crystal, space group, method, result
orthorhombic RbLiBaF4, Cmcm, r2SCAN meta-GGA, Rb 4p PDOS per atom integrated over occupied states 6.0; VBM-referenced center of mass of the occupied Rb 4p partial DOS -6.87 eV; Ba 5p PDOS per atom integrated over occupied states 5.9; VBM-referenced center of mass of the occupied Ba 5p partial DOS -8.74 eV; F 2p PDOS per atom integrated over occupied states 5.8; VBM-referenced center of mass of the occupied F 2p partial DOS -0.87 eV
monoclinic Cu2MnCl6, P2_1/c, r2SCAN+U, Cu 3d PDOS per atom integrated over occupied states 9.4; VBM-referenced center of mass of the occupied Cu 3d partial DOS -4.06 eV; Mn 3d PDOS per atom integrated over occupied states 5.2; VBM-referenced center of mass of the occupied Mn 3d partial DOS -3.02 eV; Cl 3p PDOS per atom integrated over occupied states 5.5; VBM-referenced center of mass of the occupied Cl 3p partial DOS -2.75 eV
orthorhombic HfNi2B4, Immm, r2SCAN meta-GGA, Hf 5d PDOS per atom integrated over occupied states 3.1; barycentre of the filled part of the Hf 5d band referenced to the Fermi energy -4.52 eV; Ni 3d PDOS per atom integrated over occupied states 8.7; barycentre of the filled part of the Ni 3d band referenced to the Fermi energy -2.71 eV; B 2p PDOS per atom integrated over occupied states 2.6; barycentre of the filled part of the B 2p band referenced to the Fermi energy -5.16 eV
Ni2InAl, P63/mmc, r2SCAN meta-GGA, Ni 3d PDOS per atom integrated over occupied states 8.9; barycentre of the filled part of the Ni 3d band referenced to the Fermi energy -1.86 eV; In 5s PDOS per atom integrated over occupied states 1.1; barycentre of the filled part of the In 5s band referenced to the Fermi energy -6.35 eV; In 5p PDOS per atom integrated over occupied states 2.4; barycentre of the filled part of the In 5p band referenced to the Fermi energy -3.58 eV